WS2, doped with 10^20.5 cm⁻³ Nb, grown at 1100 °C with anion share 0.85 was studied in r²SCAN (remark: an upper limit), where its decimal logarithm of the compensation charge density in cm⁻³ equals 12.